Computed values

| Formula | Symmetry | System | Theory | Lattice thermal conductivity in its best direction at 300 K by the Boltzmann equation in HSE06 [W/(m K)] | Mean lattice thermal conductivity with one isotope of each element at 300 K by the Boltzmann equation in HSE06 [W/(m K)] | Share of the heat-carrying phonons' scattering that is by four-phonon collisions at 300 K by the Boltzmann equation in HSE06 [%] | Free path beyond which half of the heat is carried at 300 K by the Boltzmann equation in HSE06 [nm] | Lattice thermal conductivity along a at 300 K by the Boltzmann equation in HSE06 [W/(m K)] | Lattice thermal conductivity along b at 300 K by the Boltzmann equation in HSE06 [W/(m K)] |
|---|---|---|---|---|---|---|---|---|---|
| Os$_{3}$As$_{2}$S$_{4}$ | No. 14 | temperature: 300 | HSE06 | 31.51 | 30.30 | 1.7 | 164.2 | 28.21 | 30.51 |